Calculated properties

4H-silicon carbide, Ba incorporated on the C sublattice, 4H polytype, hexagonal (h) C site, charge +2, 2 unpaired electrons, no free-carrier scattering, averaged over directions | HSE06 (partly with r2SCAN force constants) + T-matrix and Boltzmann transport (remark: the same calculation in r2SCAN missed its lab check on dopants that give free carriers; the defect's scattering is probably a little low; leaves out scattering by the defect's spin or reorientation; from a small supercell, whose images affect the defect strongly) | threshold defect concentration (10% decrease in lattice thermal conductivity κ_lat, 300 K): 1.9e+18 per cm³ | threshold defect concentration (50% decrease in lattice thermal conductivity κ_lat, 300 K): 3e+19 per cm³
indium gallium zinc oxide [R3m, no. 160], Nb incorporated on the In sublattice, ordered model, charge +2, no free-carrier scattering, averaged over directions | r2SCAN + T-matrix and Boltzmann transport (remark: this method missed its lab check on dopants that give free carriers; the defect's scattering is probably a little low; the change in the bonds probably reaches beyond the atoms calculated; the real, disordered material conducts heat much less well) | threshold defect concentration (50% decrease in lattice thermal conductivity κ_lat, 300 K): 9.7e+20 per cm³
monoclinic HfO2 [P21/c], Au on Hf's site, charge -3, Au relaxed off the site, like an interstitial beside a vacancy, no free-carrier scattering, averaged over directions | PBEsol (partly with r2SCAN force constants) + T-matrix and Boltzmann transport (remark: the same calculation in r2SCAN missed its lab check on dopants that give free carriers; the defect's scattering is probably a little low; the host's anharmonic force constants fit less well than usual) | threshold defect concentration (10% decrease in lattice thermal conductivity κ_lat, 300 K): 1.1e+19 per cm³ | threshold defect concentration (50% decrease in lattice thermal conductivity κ_lat, 300 K): 1.8e+20 per cm³